DFT results

1. diamond cubic Si (Fd-3m), Pd on Si's site, charge +1, spin 1/2, about C3v symmetry, nucleus: Si with 4 Si at 2.35 to 2.36 Å, 3.76 Å from the atom with the most spin, mean of 3 alike: DD-PBE0 on HSE06 geometries (remark: the isotropic part lacks core polarization) isotropic ²⁹Si hyperfine coupling a -18.7 MHz, axial ²⁹Si hyperfine coupling b (A∥ = a + 2b) -4.35 MHz
2. beta-trisilicon tetranitride, complex of an interstitial O atom and the Si vacancy (Oᵢ–V_Si), charge -3, spin 1/2, about Cs symmetry, nucleus: Si with 4 N at 1.72 to 1.75 Å, 2.47 Å from the atom with the most spin, mean of 2 alike: r²SCAN on HSE06 geometries (remark: the isotropic part lacks core polarization) isotropic ²⁹Si hyperfine coupling a -0.36 MHz, axial ²⁹Si hyperfine coupling b (A∥ = a + 2b) -2.75 MHz
3. 3C-carborundum (F4̄3m), silicon–carbon divacancy (VSi–VC), 3C polytype, charge +1, spin 3/2, about C3v symmetry, nucleus: Si with 4 C at 1.84 to 1.89 Å, 1.84 Å from the atom with the most spin, mean of 6 alike: r²SCAN on HSE06 geometries (remark: a state with opposed spins is lower; not HSE06's ground state; the isotropic part lacks core polarization) isotropic ²⁹Si hyperfine coupling a 10.9 MHz, axial ²⁹Si hyperfine coupling b (A∥ = a + 2b) 0.18 MHz
4. alpha-quartz SiO2 (P3221), C on O's site next to Mg on Si's site, charge 0, spin 1, about C1 symmetry, nucleus: Si with 3 O at 1.62 Å and 1 C at 1.84 Å, 1.84 Å from the atom with the most spin: r²SCAN on HSE06 geometries (remark: the ground state is unsure; the isotropic part lacks core polarization) isotropic ²⁹Si hyperfine coupling a -12.0 MHz, axial ²⁹Si hyperfine coupling b (A∥ = a + 2b) -3.38 MHz